Compound  Space group  Method  Result
aluminate sodalite Al<sub>6</sub>Ca<sub>4</sub>O<sub>12</sub>Te  -  r2SCAN meta-GGA  lattice thermal conductivity κ<sub>a</sub> at 300 K from r2SCAN BTE calculations 2.50 W/mK; phonon thermal conductivity along b at 300 K from r²SCAN Boltzmann transport calculations 2.50 W/mK; lattice contribution to the c-axis thermal conductivity at 300 K from Boltzmann transport theory at the r2SCAN level 2.50 W/mK; MFP below which phonons contribute 50% of κ<sub>lat</sub> at 300 K (r²SCAN, BTE) 4.5 nm; four-phonon scattering fraction for heat-carrying modes at 300 K from the Boltzmann transport equation with r2SCAN 19.7 %; highest directional κ<sub>L</sub> at 300 K (r2SCAN) 2.50 W/mK
Cd<sub>2</sub>MgS<sub>3</sub>  Imm2  r2SCAN+rVV10  lattice thermal conductivity κ<sub>a</sub> at 300 K from r2SCAN BTE calculations 10.11 W/mK; phonon thermal conductivity along b at 300 K from r²SCAN Boltzmann transport calculations 6.75 W/mK; lattice contribution to the c-axis thermal conductivity at 300 K from Boltzmann transport theory at the r2SCAN level 7.84 W/mK; MFP below which phonons contribute 50% of κ<sub>lat</sub> at 300 K (r²SCAN, BTE) 135.9 nm; r2SCAN-BTE orientationally averaged lattice thermal conductivity at 300 K in the isotopically pure limit 8.46 W/mK; four-phonon scattering fraction for heat-carrying modes at 300 K from the Boltzmann transport equation with r2SCAN 20.2 %
SrAl2S4  Cccm  r2SCAN meta-GGA  lattice thermal conductivity κ<sub>a</sub> at 300 K from r2SCAN BTE calculations 8.28 W/mK; phonon thermal conductivity along b at 300 K from r²SCAN Boltzmann transport calculations 2.38 W/mK; lattice contribution to the c-axis thermal conductivity at 300 K from Boltzmann transport theory at the r2SCAN level 2.29 W/mK; MFP below which phonons contribute 50% of κ<sub>lat</sub> at 300 K (r²SCAN, BTE) 14.9 nm; r2SCAN-BTE orientationally averaged lattice thermal conductivity at 300 K in the isotopically pure limit 4.35 W/mK; four-phonon scattering fraction for heat-carrying modes at 300 K from the Boltzmann transport equation with r2SCAN 9.0 %
In<sub>2</sub>Sr<sub>3</sub>P<sub>4</sub>  Pnnm  r2SCAN meta-GGA  lattice thermal conductivity κ<sub>a</sub> at 300 K from r2SCAN BTE calculations 1.98 W/mK; phonon thermal conductivity along b at 300 K from r²SCAN Boltzmann transport calculations 1.95 W/mK; lattice contribution to the c-axis thermal conductivity at 300 K from Boltzmann transport theory at the r2SCAN level 4.51 W/mK; MFP below which phonons contribute 50% of κ<sub>lat</sub> at 300 K (r²SCAN, BTE) 36.4 nm; r2SCAN-BTE orientationally averaged lattice thermal conductivity at 300 K in the isotopically pure limit 2.82 W/mK; four-phonon scattering fraction for heat-carrying modes at 300 K from the Boltzmann transport equation with r2SCAN 9.3 %
Na2GeO3  Cmc21  r2SCAN meta-GGA  lattice thermal conductivity κ<sub>a</sub> at 300 K from r2SCAN BTE calculations 4.30 W/mK; phonon thermal conductivity along b at 300 K from r²SCAN Boltzmann transport calculations 4.51 W/mK; lattice contribution to the c-axis thermal conductivity at 300 K from Boltzmann transport theory at the r2SCAN level 6.18 W/mK; MFP below which phonons contribute 50% of κ<sub>lat</sub> at 300 K (r²SCAN, BTE) 24.2 nm; r2SCAN-BTE orientationally averaged lattice thermal conductivity at 300 K in the isotopically pure limit 5.02 W/mK; four-phonon scattering fraction for heat-carrying modes at 300 K from the Boltzmann transport equation with r2SCAN 10.1 %
Mg2HgZn2Se5  I-4m2  r2SCAN+rVV10  lattice thermal conductivity κ<sub>a</sub> at 300 K from r2SCAN BTE calculations 3.14 W/mK; phonon thermal conductivity along b at 300 K from r²SCAN Boltzmann transport calculations 3.14 W/mK; lattice contribution to the c-axis thermal conductivity at 300 K from Boltzmann transport theory at the r2SCAN level 0.99 W/mK; MFP below which phonons contribute 50% of κ<sub>lat</sub> at 300 K (r²SCAN, BTE) 13.9 nm; r2SCAN-BTE orientationally averaged lattice thermal conductivity at 300 K in the isotopically pure limit 2.52 W/mK; four-phonon scattering fraction for heat-carrying modes at 300 K from the Boltzmann transport equation with r2SCAN 24.0 %
In<sub>2</sub>CaN<sub>2</sub>  R-3m  r2SCAN meta-GGA  lattice thermal conductivity κ<sub>a</sub> at 300 K from r2SCAN BTE calculations 18.22 W/mK; phonon thermal conductivity along b at 300 K from r²SCAN Boltzmann transport calculations 18.22 W/mK; lattice contribution to the c-axis thermal conductivity at 300 K from Boltzmann transport theory at the r2SCAN level 14.37 W/mK; MFP below which phonons contribute 50% of κ<sub>lat</sub> at 300 K (r²SCAN, BTE) 62.4 nm; r2SCAN-BTE orientationally averaged lattice thermal conductivity at 300 K in the isotopically pure limit 17.05 W/mK; four-phonon scattering fraction for heat-carrying modes at 300 K from the Boltzmann transport equation with r2SCAN 3.9 %
Al<sub>3</sub>Ba<sub>3</sub>N<sub>5</sub>  P-1  r2SCAN meta-GGA  lattice thermal conductivity κ<sub>a</sub> at 300 K from r2SCAN BTE calculations 4.00 W/mK; phonon thermal conductivity along b at 300 K from r²SCAN Boltzmann transport calculations 4.46 W/mK; lattice contribution to the c-axis thermal conductivity at 300 K from Boltzmann transport theory at the r2SCAN level 4.78 W/mK; MFP below which phonons contribute 50% of κ<sub>lat</sub> at 300 K (r²SCAN, BTE) 60.8 nm; r2SCAN-BTE orientationally averaged lattice thermal conductivity at 300 K in the isotopically pure limit 4.37 W/mK; four-phonon scattering fraction for heat-carrying modes at 300 K from the Boltzmann transport equation with r2SCAN 4.9 %